Calculated properties

CsCl, (001) film, about 14 Å thick, with Ag for the outermost Cs
functional: DFT-PBEsol
E_vac − E_VBM: 7.03 eV

trigonal PtCs₂C₂ (P3̄m1), neutral cesium vacancy, periodic cell with 30 atoms
functional: DFT-PBE
total spin magnetic moment of the cell: 1 μB
maximum atom-resolved spin moment: 0.103 μB

WMo2Si6, (001) film, about 10 Å thick ({100} on the underlying tetragonal axes), with Nb for the outermost Mo
functional: AM05
density of states within about 0.2 eV of the Fermi energy: 0.458 states/eV per atom

monoclinic WNbS₂Se₂ (Pm), sheet, N = 2 layers
functional: PBE+D3(BJ)
cleaving energy: 0.63 J/m^2

tetragonal red copper oxide (Cu₂O) (P4₂/nnm), neutral oxygen vacancy, 24-atom supercell at +0.8% equibiaxial strain parallel to (001), Cu-rich growth conditions
functional: DFT-PBEsol
energy of formation: 1.06 eV

tetragonal VTiCN (110) surface (P4/mmm), thickness t = 8.3 Å
functional: r2SCAN+rVV10
calculated bandgap: 0.00 eV

tetragonal Pd₂MoTiSi₄ (P4/mmm), substitutional gold impurity at the palladium site (next to 2 Pd, 8 Si and 4 Ti), 1 out of 8
functional: DFT-PBEsol
a-axis lattice constant: 4.125 Å
length of lattice vector c: 6.546 Å
average distance from the dopant site to its 14 nearest neighbors: 2.862 Å
volumetric strain based on volume per atom: 0.889 %

InAl2GaAsPSb2 (Cm)
functional: DFT-PBEsol
average distance from Ga to its 4 nearest neighbors: 2.540 Å
average distance from Al to its 4 nearest neighbors: 2.571 Å

Ga4AlP5 (R3m), (11-20) surface, 5.7 Å film
functional: DFT (LDA)
surface energy γ: 1.07 J/m^2

Cu (Fm-3m), Zn substituting for Cu, 1 in 27
functional: DFT-PBE
density of states within about 0.4 eV of the Fermi energy: 0.309 states/eV per atom

TeSe11 (C2)
functional: r2SCAN+D3(BJ)
formation enthalpy: 0.00 eV/atom

ZrGeTe4 (Cmc21), (110) surface, 3.9 Å film
functional: DFT (r2SCAN)
mean nearest-neighbor separation: 2.684 Å
slab thickness between the outermost nuclei: 4.414 Å
minimum distance between any two atoms: 2.600 Å